First-principles data

Formula & Symmetry & Functional & Result \\
\hline
HfRb$_2$F$_6$ & P-3m1 & r2SCAN+rVV10 & ω$_{max}$(Γ) without LO-TO splitting 594 cm-1; position of the strongest Raman peak between 120 and 400 cm⁻¹ 241 cm-1; scattering efficiency S of the strongest band at Raman shifts from 120 to 400 cm⁻¹ 18.7 10⁻⁹ per cm and steradian; Raman efficiency summed over all non-longitudinal modes between 120 and 400 cm⁻¹ 24.5 10⁻⁹ per cm and steradian; Raman peak area ratio A(strongest, 120–400 cm⁻¹)/A(total above 50 cm⁻¹) for non-LO modes 30 % \\
SrPoF$_4$ & I4/mcm & DFT-r2SCAN & ω$_{max}$(Γ) without LO-TO splitting 442 cm-1 \\